Simulation summary

* monoclinic HfO2 in P21/c, interstitial Cu, charge 0, spin 1/2, about C1 symmetry, nucleus: Cu with 4 O at 1.95 to 2.37 Å and 4 Hf at 2.57 to 2.74 Å, part of the defect and with the most spin: HSE06 (remark: not checked against measurements; this charge is never the stable one) CQ(⁶³Cu) -43.4 MHz, ηQ 0.23
* ordered Hf₀.₅Zr₀.₅O₂ in Pc, Cu_Hf defect, polar orthorhombic phase, Hf and Zr in alternate (001) planes, charge +1, spin 2, about C1 symmetry, nucleus: Cu with 6 O at 1.94 to 2.22 Å, part of the defect and with the most spin: PBEsol on HSE06 geometries (remark: not checked against measurements; this charge is never the stable one; a lower, rearranged state exists; not a gapped ground state in this method) CQ(⁶³Cu) 7.86 MHz
* alpha-quartz SiO2 in P3221, Cu on Si's site, charge 0, spin 3/2, about C2 symmetry, nucleus: Cu with 4 O at 1.78 to 1.79 Å, part of the defect and with the most spin: DD-PBE0 on HSE06 geometries (remark: not checked against measurements) CQ(⁶³Cu) 19.1 MHz
* monoclinic ZrO₂ in P2₁/c, Cu_Zr defect, charge +1, spin 1, about C1 symmetry, nucleus: Cu with 4 O at 1.80 to 1.84 Å, part of the defect, 1.84 Å from the atom with the most spin: PBEsol on HSE06 geometries (remark: not checked against measurements; a lower, rearranged state exists) CQ(⁶³Cu) 66.9 MHz
* tetragonal SrTiO₃ in I4/mcm, Cu_Ti defect, charge -1, spin 1, about C1 symmetry, nucleus: Cu with 6 O at 1.97 to 2.00 Å, part of the defect and with the most spin: HSE06 (remark: not checked against measurements; some of the distortion may be the host's own) CQ(⁶³Cu) 1.38 MHz, ηQ 0.29
* C in Fd-3m, Cu_C defect, charge -2, spin 1/2, about Cs symmetry, nucleus: Cu with 6 C at 1.78 to 2.49 Å, part of the defect and with the most spin: PBEsol on HSE06 geometries (remark: not checked against measurements) CQ(⁶³Cu) -120 MHz